First-principles data

1. P substituting for Ni at the (101) twin boundary in MnP-type NiSi, 0.99 solute atoms per nm²: RPBE (remark: not checked against measurements; a lower structure may exist) energy of segregation from the same kind of site in bulk NiSi to the most stable site (negative if bound) -1.64 eV